Crystal & Space group & Theory & Result \\
\hline
CaMg$_{15}$Ge$_{16}$AsN$_{31}$ & P1, no. 1 & r2SCAN meta-GGA & computed band gap 2.72 eV \\
Ru$_{3}$Nb$_{5}$O$_{16}$ & P1, no. 1 & r2SCAN meta-GGA & bulk modulus 205 GPa \\